Computed values

Al1 La3 O9 Sc2 (No. 165) by r2SCAN => formation energy -3.74 eV/atom